diffusion of Cd along the Σ9 (221)[1-10] symmetric tilt grain boundary of fcc Cu by RPBE (remark: the same calculation in r2SCAN missed its lab check) => migration energy of the substitutional cadmium–copper vacancy complex along [1-10] 0.70 eV, migration energy of the substitutional cadmium–copper vacancy complex along [11-4] 1.13 eV, cadmium interstitial or interstitialcy migration barrier in the [1-10] direction 0.46 eV